First-principles data

| formula | space group | case | theory | remark | formation energy from the elements [eV atom⁻¹] | observed |
|---|---|---|---|---|---|---|
| rhombohedral BiSbTe3 | R3m, rhombohedral | - | r²SCAN+rVV10 | doubtful: it includes the strain energy of another functional's geometry | -0.19 | - |
| YScSi3N4O3 | Cmm2 | - | MACE-MPA-0 (machine-learned potential) | - | -2.11 | - |
| monoclinic KY2AgO4 | C2/m, monoclinic | - | PBEsol | - | -2.50 | - |
| tetragonal ordered Cd0.2Zn0.8Se | I-4m2, tetragonal | - | MACE-MPA-0+D3(BJ) (machine-learned potential) | - | -0.66 | - |
| tetragonal Fe5Co2Ni3 | P4/mmm, tetragonal | - | PET-OMat-S (machine-learned potential) | - | -0.02 | - |
| LiAgReI6 | R3 | - | optB88-vdW | doubtful: it includes the strain energy of another functional's geometry | -0.66 | - |
| trigonal ordered Cd0.5Hg0.5Se | P3m1, trigonal | - | PBE | - | -0.41 | - |
| cubic ordered CdSe0.25S0.75 | Pm-3m, cubic | - | revPBE | doubtful: it includes the strain energy of another functional's geometry | -0.45 | - |
| tetragonal Sr2HfRuO6 | I4/m, tetragonal | - | PW91 | doubtful: it includes the strain energy of another functional's geometry | -2.74 | - |
| monoclinic Ta2Nb2SSe7 | Cm, monoclinic | isolated sheet, 1 layer thick | PBE+D3(BJ) | - | -0.73 | - |
| monoclinic Li2CO3 | C2/m, monoclinic | - | MACE-MPA-0 (machine-learned potential) | - | -1.95 | Li2CO3 (C2/c): formation enthalpy = -1215.9 kJ/mol (298 K) |
| orthorhombic ScZnAlO4 | Imma, orthorhombic | - | SevenNet-l3i5 (machine-learned potential) | - | -2.72 | - |
| orthorhombic ordered Ni2Ge0.5Si0.5 | Pmn21, orthorhombic | - | PBEsol | - | -0.49 | - |
| ScAlN2 | C2/m | - | WC | - | -1.85 | - |
| Sc2AlN3 | Immm | - | PBEsol | - | -1.76 | - |
| orthorhombic Ba2InBi | Amm2, orthorhombic | - | PBE | - | -0.67 | - |
| monoclinic ScIn3Si4O14 | C2, monoclinic | - | SevenNet-l3i5 (machine-learned potential) | - | -2.47 | - |
| monoclinic CdHg2ZnS4 | Cm, monoclinic | - | PBE | doubtful | -0.40 | - |
| cubic Cs2NaAlH6 | Fm-3m, cubic | - | r2SCAN | - | -0.33 | - |
| trigonal AgInS2 | P3m1, trigonal | - | PBEsol | - | -0.34 | - |
| tetragonal CoNiSi4 | P4/mmm, tetragonal | - | PBEsol | - | -0.56 | - |
| B1 PbS | - | - | MACE-MPA-0 (machine-learned potential) | - | -0.54 | formation enthalpy = -98.3 kJ/mol, or -0.509 eV/atom (galena, 298.15 K) |
| monoclinic ScTaPb3Ge | C2, monoclinic | - | r2SCAN | doubtful: it includes the strain energy of another functional's geometry | 0.11 | - |
| monoclinic HfPtS2Se2 | Pm, monoclinic | - | PBEsol | doubtful: it includes the strain energy of another functional's geometry | -0.87 | - |
| trigonal In2GaAlSb4 | P3m1, trigonal | - | PBEsol | - | -0.06 | - |
| BaScO2I | Cmcm | - | SevenNet-l3i5+D3(BJ) (machine-learned potential) | - | -2.84 | - |
| trigonal TiCuAl | P3m1, trigonal | - | LDA | doubtful: it includes the strain energy of another functional's geometry | -0.04 | - |
| monoclinic Hg3Sb2S2Cl8 | C2/m, monoclinic | - | SevenNet-l3i5+D3(BJ) (machine-learned potential) | - | -0.77 | - |
| FeW7Ni2 | Amm2 | - | PBEsol | - | 0.11 | - |
| monoclinic Al2GaAs3 | Cc, monoclinic | - | PET-OMat-S+D3(BJ) (machine-learned potential) | - | -0.37 | - |
| monoclinic Sn2SiGe3N8 | Pm, monoclinic | - | PET-OMat-S (machine-learned potential) | - | -0.08 | - |
| monoclinic Pb4HfZr3S12 | Pm, monoclinic | - | WC | doubtful: it includes the strain energy of another functional's geometry | -1.17 | - |